compound, system, method, remark, Rice-Wang change in the work of separation per solute atom (negative if embrittling) (solute left where the cleavage finds it) [eV]
molybdenum substituted for silicon at the (131) twin boundary in C54-structured TiSi₂, "one solute atom per 0.73 nm², with a the shortest axis and c the longest", RPBE, not checked against measurements, 0.25